rhombohedral TaCaAs₂ (space group R3̄m), Ba-on-Ca substitution (Ba_{Ca}), sublattice concentration 1/7
functional: DFT-PBEsol
electronic density of states near the Fermi level (within about 0.4 eV): 0.420 states/eV per atom

tetragonal Al₂MgO₄ (space group I4₁/amd), W-on-Mg substitution (W_{Mg}), sublattice concentration 1/4
functional: DFT-HSE06
remark: doubtful: it includes the strain energy of another functional's geometry
ΔE_sub: 9.46 eV

monoclinic AuHgNi₁₀ (space group C2/m)
functional: DFT-HSE06
remark: doubtful: the cell isn't fully relaxed
net magnetic moment μ: 0.73 μB per atom

rhombohedral BiInSe₂ (space group R3̄m), (101̄0) face, slab thickness = 11.0 Å
functional: DFT-HSE06
calculated band gap E_g: 0.56 eV

IrO2 (space group P42/mnm), Er substituting for Ir, 1 in 8
functional: DFT-PBEsol
electronic density of states near the Fermi level (within about 0.4 eV): 0.660 states/eV per atom
spin polarisation of the electronic states near the Fermi level: -23.10 %
total magnetization of the cell: 3.494 μB
highest spin moment of any atom: 2.839 μB

orthorhombic TiSiGe (space group Fdd2)
functional: DFT-r2SCAN
a-axis length: 4.912 Å
b-axis length: 8.642 Å
cell length c: 8.423 Å
density: 5.521 g/cc
mean nearest-neighbour distance: 2.578 Å
closest atom–atom distance: 2.576 Å

trigonal Zn₃HgS₂Se₂ (space group P3m1), neutral antisite Hg on the Se sublattice (Hg_{Se}) (site 3 of 4), supercell size: 48 atoms
functional: DFT-HSE06
calculated largest spacing between adjacent energy levels near the Fermi level: 0.911 eV
calculated energy separation between the highest filled and lowest empty states: 0.911 eV

hexagonal SnTi₂ (space group P6₃/mmc), Pb-on-Ti substitution (Pb_{Ti}) (11-fold site), sublattice concentration 1/24
functional: DFT (LDA)
electronic density of states near the Fermi level (within about 0.4 eV): 1.010 states/eV per atom

SrAgO2 (space group C2/m)
functional: DFT-r2SCAN
a-axis length: 7.234 Å
b-axis length: 9.502 Å
cell length c: 3.587 Å

RbNaMg2P2 (space group P4mm), Ba substituting for Rb, 1 in 8
functional: ωB97X
remark: doubtful: the k-mesh, or the interpolation on it, may be too coarse
calculated largest spacing between adjacent energy levels near the Fermi level: 2.840 eV
total magnetization of the cell: 1 μB
highest spin moment of any atom: 0.017 μB

SnS2 (space group R-3m), Pd substituting for Sn (site 2 of 2), 1 in 12
functional: HSE06+D3(BJ)
calculated largest spacing between adjacent energy levels near the Fermi level: 1.732 eV
calculated energy separation between the highest filled and lowest empty states: 1.732 eV
expt.: undoped SnS2 (2H, P-3m1): band gap 2.2 eV (indirect)

orthorhombic GaIn₄P₄As (space group Imm2), (100) face, slab thickness = 4.1 Å
functional: DFT (LDA)
conduction band minimum below the vacuum level: 4.19 eV

HfGeO4 (space group P-421m), (100) surface, 6.9 Å film
functional: DFT-r2SCAN
VBM depth below vacuum: 7.90 eV

monoclinic PtLa₆Se₅ (space group C2/m), Hf-on-La substitution (Hf_{La}) (site 1 of 2), sublattice concentration 1/18
functional: DFT-HSE06
electronic density of states near the Fermi level (within about 0.4 eV): 0.436 states/eV per atom

cubic HfPb₆O₈ (space group Fm3̄m)
functional: SevenNet-0 (machine-learned potential)
bulk modulus B_0: 80 GPa

hexagonal PbAgLa (space group P6₃mc)
functional: HISS+SOC
electronic density of states near the Fermi level (within about 0.2 eV): 0.120 states/eV per atom

monoclinic FeKCl₄ (space group P2₁/c), (001) face, slab thickness = 9.7 Å
functional: DFT-HSE06
net magnetic moment μ: 0.83 μB per atom

hexagonal AlCrTi₄C₂ (space group P6̄m2), (112̄0) face, slab thickness = 4.5 Å
functional: DFT-PBEsol
mean nearest-neighbour distance: 2.133 Å
slab thickness between the outermost nuclei: 2.974 Å
closest atom–atom distance: 1.951 Å

triclinic Ta₂Sc₄B₃C (space group P1)
functional: DFT-PBEsol
bulk modulus B_0: 117 GPa

rock-salt ScS
functional: r2SCAN+rVV10
electronic density of states near the Fermi level (within about 0.4 eV): 0.523 states/eV per atom

MgZr12Al3 (space group P4/mmm), Pb substituting for Al (site 2 of 2), 1 in 6
functional: DFT-r2SCAN
a-axis length: 4.424 Å
cell length c: 17.62 Å
doped-site bond distance d_avg, averaged over the 12 nearest neighbours: 3.151 Å
change in cell volume per atom: 1.115 %

trigonal Bi₂CeLi₃ (space group P3̄m1)
functional: DFT-r2SCAN
highest spin moment of any atom: 1.056 μB

rhombohedral SrBaCl₄ (space group R3̄m)
functional: DFT-PBEsol
elastic constant C13: 28.71 GPa
elastic constant C33: 50.36 GPa
elastic constant C44: 17.54 GPa
Poisson's ratio (Hill): 0.332
polycrystalline longitudinal elastic wave velocity v_l: 3.951 km s⁻¹
aggregate shear-wave velocity V_S: 1.980 km s⁻¹

tetragonal PdCoCaGe₂ (space group I4̄m2)
functional: DFT-PBEsol
electronic density of states near the Fermi level (within about 0.2 eV): 0.588 states/eV per atom
spin polarisation of the electronic states near the Fermi level: 10.91 %
G_H: 44.42 GPa
modulus of elasticity (Hill average): 115.7 GPa
elastic constant C11: 146.5 GPa
elastic constant C12: 50.64 GPa

Fe3Co3PdNi9 (space group Pm), Ag substituting for Co (next to 1 Co, 2 Fe, 7 Ni and 2 Pd), 1 in 6
functional: SevenNet-l3i5 (machine-learned potential)
ΔE_sub: 0.69 eV

monoclinic VZr₂Hf₂Se₁₀ (space group C2/m), atomically thin sheet, layer number N = 1
functional: r2SCAN+D3(BJ)
electronic density of states near the Fermi level (within about 0.2 eV): 0.160 states/eV per atom
spin polarisation of the electronic states near the Fermi level: 58.17 %
highest spin moment of any atom: 1.344 μB

monoclinic SnAg₂Pd₃ (space group P2/m)
functional: PBEsol+DMFT
largest long-lived d-shell local moment in the paramagnetic state: 0.008 μB
largest instantaneous d-shell magnetic moment: 0.633 μB
QP mass enhancement: 1.016

trigonal ZrHfS₃Te (space group P3̄m1), neutral S vacancy (V_{S}) (site 2 of 3), supercell size: 36 atoms
functional: MS0
electronic density of states near the Fermi level (within about 0.4 eV): 0.357 states/eV per atom

orthorhombic Hf₄O (space group Fdd2), (010) face, slab thickness = 13.9 Å
functional: SOGGA
remark: doubtful: it includes the strain energy of another functional's geometry
γ_surf: 2.79 J/m^2

cubic MoV (space group Pm3̄m), (110) face, slab thickness = 10.7 Å
functional: HISS+SOC
calculated band gap E_g: 0.00 eV

PrTeCl (space group P4/nmm)
functional: mBEEF
highest spin moment of any atom: 2.046 μB

Zr4Co (space group Ibam), (010) surface, 18.9 Å film
functional: DFT (LDA)
electronic density of states near the Fermi level (within about 0.2 eV): 1.321 states/eV per atom